Formula  Space group  Case  Method  Remark  Result
ZB InP  -  C–vacancy defect pair (C_P–V_P), net charge 0 e  r²SCAN  -  P Bader charge (one atom, 5.6 Å from the defect center) -0.82 e; P Bader charge (one atom, 6.2 Å from the defect center) -0.83 e
added P atom in a-ZrB2  -  initially placed in the largest voids and relaxed, averaged over sites  r²SCAN  a learned potential made the glass  Q_B(P), relaxed site -1.08 e; Bader volume of P at its equilibrium site 16.6 Å3; atomic magnetic moment of P at a local energy minimum 0 μ_B; equilibrium distance between P and the closest atom 1.99 Å
Co  Fm-3m, no. 225  interstitial P (P_i), FM, other low-energy site, P bonded to 6 Co, Co sublattice locally displaced, 1.32 Å from the nearest undistorted Co site  RPBE  -  q_Bader(P) -0.29 e; P Bader volume 11.7 Å3; magnetic moment on the P atom 0.04 μ_B; total magnetic moment change ΔM with respect to the pristine host -4.2 μ_B
MoSi2  I4/mmm, no. 139  cleavage along a (001) plane doped with P at Si sites, C11b structure, 2.44 P per nm² or 1 per 4 primitive cells of the plane, charge-neutral cell, cleaved between atomic planes 1.33 Å apart, Si-terminated on both sides, P at the relaxed surface after cleavage  r²SCAN  -  q_Bader(P) -0.65 e; shortest P-Si interatomic distance 2.472 Å; height h_P above the highest host surface atom -0.06 Å